Calculated properties

crystal, system, theory, remark, mean initial-state Ge 2p binding-energy shift (relative to the mean line inside the Ge) [eV], lowest initial-state Ge 2p binding-energy shift (relative to the mean line inside the Ge) [eV], highest initial-state Ge 2p binding-energy shift (relative to the mean line inside the Ge) [eV]
GeO2 film on the Ge(001) substrate, model's 81 Ge atoms bonded to four Ge in the Ge in a stack, PBEsol on HSE06 geometries, atoms' shifts narrowly missed their lab check; one small model of the interface, -0.02, -0.24, 0.15